First-principles data

- IrMo$_{2}$Rh (space group I4/mmm): MACE-MPA-0 (machine-learned potential) shear modulus (VRH average) 171.7 GPa, modulus of elasticity (Hill average) 435.1 GPa, single-crystal elastic constant C11 477.7 GPa, single-crystal elastic constant C12 242.5 GPa, single-crystal elastic constant C13 205.3 GPa, single-crystal elastic constant C33 541.8 GPa
- As$_{3}$BiSe$_{4}$Zr$_{4}$ (space group Cm): PET-OMAD-S (machine-learned potential) shear modulus (VRH average) 48.58 GPa, modulus of elasticity (Hill average) 122.0 GPa, maximum phonon frequency at Γ (simulation cell) 249.3 cm-1, excess enthalpy over a mechanical mixture of Immm ZrAsSe and Immm ZrBiSe 3.596 meV per atom, Voigt-Reuss-Hill Poisson ratio ν$_{VRH}$ 0.255, aggregate compressional wave velocity V$_{P}$ 4.491 km/s
- F$_{3}$HLa$_{4}$Se$_{2}$Te$_{2}$ (space group Cm): DFT (PBEsol) shear modulus (VRH average) 43.71 GPa, modulus of elasticity (Hill average) 110.8 GPa, maximum phonon frequency at Γ (simulation cell) 946.3 cm-1, excess enthalpy over a mechanical mixture of P-6m2 La$_{2}$TeSeH$_{2}$ and P-6m2 La$_{2}$TeSeF$_{2}$ 2.838 meV per atom, Voigt-Reuss-Hill Poisson ratio ν$_{VRH}$ 0.267, aggregate compressional wave velocity V$_{P}$ 4.580 km/s
- Zr3Zn (space group Pmmm): PET-OMat-S (machine-learned potential) shear modulus (VRH average) 26.00 GPa, modulus of elasticity (Hill average) 70.78 GPa, Voigt-Reuss-Hill Poisson ratio ν$_{VRH}$ 0.361, aggregate compressional wave velocity V$_{P}$ 4.209 km/s, v$_{t}$ (polycrystal) 1.962 km/s, elastic Debye temperature θ$_{D}$ 239.0 K
- Al$_{6}$Ga$_{2}$Ni (space group P-62m): PET-OMat-S (machine-learned potential) shear modulus (VRH average) 32.12 GPa, modulus of elasticity (Hill average) 84.47 GPa, single-crystal elastic constant C11 130.7 GPa, single-crystal elastic constant C12 49.52 GPa, single-crystal elastic constant C13 58.09 GPa, single-crystal elastic constant C33 96.43 GPa
- Al$_{3}$Rh (space group Cmcm): PET-OMat-S (machine-learned potential) shear modulus (VRH average) 55.98 GPa, modulus of elasticity (Hill average) 143.8 GPa, energy relative to the P63/mmc phase 2.92 meV per atom, Voigt-Reuss-Hill Poisson ratio ν$_{VRH}$ 0.284, aggregate compressional wave velocity V$_{P}$ 6.110 km/s, v$_{t}$ (polycrystal) 3.355 km/s
- CdHg$_{4}$S$_{5}$ (space group Imm2): DFT (PBEsol) shear modulus (VRH average) 16.11 GPa, modulus of elasticity (Hill average) 44.39 GPa, Voigt-Reuss-Hill Poisson ratio ν$_{VRH}$ 0.378, aggregate compressional wave velocity V$_{P}$ 3.404 km/s, v$_{t}$ (polycrystal) 1.509 km/s, elastic Debye temperature θ$_{D}$ 172.8 K
- GaPTi$_{2}$ (space group Cmcm): PET-OMat-S (machine-learned potential) shear modulus (VRH average) 60.98 GPa, modulus of elasticity (Hill average) 156.5 GPa, Voigt-Reuss-Hill Poisson ratio ν$_{VRH}$ 0.283, aggregate compressional wave velocity V$_{P}$ 6.307 km/s, v$_{t}$ (polycrystal) 3.470 km/s, elastic Debye temperature θ$_{D}$ 456.0 K
- C$_{3}$Mo$_{3}$Ti$_{2}$W (space group P3m1): PET-OMAD-S (machine-learned potential) shear modulus (VRH average) 81.30 GPa, modulus of elasticity (Hill average) 218.3 GPa, single-crystal elastic constant C11 403.6 GPa, single-crystal elastic constant C12 131.2 GPa, single-crystal elastic constant C13 151.0 GPa, single-crystal elastic constant C33 409.6 GPa
- LaZn2GaAl (space group Imm2): PET-OMat-S (machine-learned potential) shear modulus (VRH average) 46.65 GPa, modulus of elasticity (Hill average) 115.1 GPa, Voigt-Reuss-Hill Poisson ratio ν$_{VRH}$ 0.233, aggregate compressional wave velocity V$_{P}$ 4.700 km/s, v$_{t}$ (polycrystal) 2.772 km/s, elastic Debye temperature θ$_{D}$ 336.7 K
- NbMoCo2 (space group Cmmm): MACE-MPA-0 (machine-learned potential) shear modulus (VRH average) 78.38 GPa, modulus of elasticity (Hill average) 211.2 GPa, Voigt-Reuss-Hill Poisson ratio ν$_{VRH}$ 0.347, aggregate compressional wave velocity V$_{P}$ 5.988 km/s, v$_{t}$ (polycrystal) 2.899 km/s, elastic Debye temperature θ$_{D}$ 405.8 K
- CdHgSeTe$_{3}$Zn$_{2}$ (space group Cm): PET-OMat-S (machine-learned potential) shear modulus (VRH average) 17.00 GPa, modulus of elasticity (Hill average) 44.65 GPa, maximum phonon frequency at Γ (simulation cell) 181.3 cm-1, excess enthalpy over a mechanical mixture of Cm CdHgZn$_{2}$Te$_{4}$ and Cm CdHgZn$_{2}$Se$_{4}$ 6.215 meV per atom, Voigt-Reuss-Hill Poisson ratio ν$_{VRH}$ 0.313, aggregate compressional wave velocity V$_{P}$ 3.234 km/s
- Bi$_{2}$BrO$_{4}$Sc (space group P4/mmm): PET-MAD-S 1.6 (machine-learned potential) shear modulus (VRH average) 43.22 GPa, modulus of elasticity (Hill average) 109.8 GPa, single-crystal elastic constant C11 177.5 GPa, single-crystal elastic constant C12 99.64 GPa, single-crystal elastic constant C13 30.69 GPa, single-crystal elastic constant C33 99.11 GPa
- CsI$_{12}$Pb$_{4}$Rb$_{3}$ (space group Pm): r2SCAN meta-GGA shear modulus (VRH average) 6.18 GPa, modulus of elasticity (Hill average) 16.05 GPa, maximum phonon frequency at Γ (simulation cell) 117.9 cm-1, excess enthalpy over a mechanical mixture of Pnma CsPbI$_{3}$ and Pnma RbPbI$_{3}$ -0.137 meV per atom, Voigt-Reuss-Hill Poisson ratio ν$_{VRH}$ 0.297, aggregate compressional wave velocity V$_{P}$ 2.057 km/s
- O$_{5}$Sc$_{2}$Sr$_{3}$Te (space group P4/mmm): N12 shear modulus (VRH average) 42.85 GPa, modulus of elasticity (Hill average) 110.0 GPa, single-crystal elastic constant C11 173.5 GPa, single-crystal elastic constant C12 95.19 GPa, single-crystal elastic constant C13 44.63 GPa
- HgLaOSb (space group P4/nmm): MACE-MPA-0 (machine-learned potential) shear modulus (VRH average) 13.36 GPa, modulus of elasticity (Hill average) 37.38 GPa, single-crystal elastic constant C11 84.10 GPa, single-crystal elastic constant C12 75.16 GPa, single-crystal elastic constant C13 46.60 GPa, single-crystal elastic constant C33 68.88 GPa